## amorphous Ga2O3, Ga atom (bonded to 5 O; 3.71 Å from the defect) at an O vacancy holding one H (charge -1; as H on metal; the missing O was bonded to 4 Ga; nearest metals Ga at 1.2 Å, Ga at 1.5 Å, Ga at 3.2 Å, Ga at 3.4 Å and Ga at 3.4 Å)
r2SCAN results
remark: not checked against measurements; a learned potential made the glass; metals trap two of the electrons, and in HSE06 such forms are almost never as stable as charge +1; without the cell's charged background, about 0.2 eV higher per unit of positive charge; with the core hole its sign may differ
initial-state Ga 1s binding energy relative to the average for gallium in the defect-free film: -0.50 eV
Ga 1s binding energy shift in the initial-state approximation, relative to the same atom without the defect: -0.30 eV